CdAl4As4Se (R3m), Te dopant on an As site (site 1 of 4), 1 out of 16 | HSE06 | calculated maximum bandgap in the neighbourhood of the Fermi energy 2.067 eV | calculated gap between the highest occupied and lowest unoccupied levels 0.000 eV
TiV2MoO6 (R3), Ta substituting for Ti, 1 in 4 | HSE06 (remark: doubtful) | calculated maximum bandgap in the neighbourhood of the Fermi energy 0.762 eV | calculated gap between the highest occupied and lowest unoccupied levels 0.762 eV | net spin magnetic moment per cell 9 μ_B | maximum atom-resolved spin moment 2.388 μ_B